r2SCAN gives Y4GaC2Bi in P-6m2 a heat of formation of -0.61 eV per atom. r2SCAN+rVV10 predicts that YMgBi2 in P4/nmm has a bare conduction-electron plasma energy E_p of 4.02 eV, a smallest principal Drude plasma energy ħω_p of 1.99 eV, a lowest plasmon frequency of 13.68 eV, a percentage of solar radiation absorbed by an opaque slab of 47 %, a luminous transmittance T_lum for a 10 nm thin film of 22 % and a width of the hyperbolic region of 0.00 eV. r2SCAN+rVV10 predicts that Na3N in Pm-3m (remark: metallic, and in good metals electrons carry most of the heat) has a Pugh ratio (K/G) of 1.88, a longitudinal speed of sound of 5.56 km s⁻¹, a transverse speed of sound of 3.10 km s⁻¹, an average sound velocity of 3.45 km s⁻¹, a T_Debye of 347 K and a minimum lattice thermal conductivity of 0.75 W/(m K). r2SCAN gives VAsO4 in P21/c an average on-site plus induced spin moment μ_s per V of 2 Bohr magnetons. r2SCAN gives Ag4HfF10 in I4/m a total magnetic moment per atom of 0.13 μB per atom. r2SCAN+rVV10 predicts that Ag2SbBr5 in Cm has a theoretical minimum direct band gap of 2.26 eV and a theoretical E_g^SOC of 2.04 eV. r2SCAN gives TaNb2B6 in P6/mmm a lightness (L*) of 87, a CIE a* of -3, a b* coordinate in CIELAB colour space of 4 and a C* value in CIELAB color space of 6. r2SCAN+rVV10 predicts that CaAs4 in P41212 has a heat of formation of -0.51 eV per atom.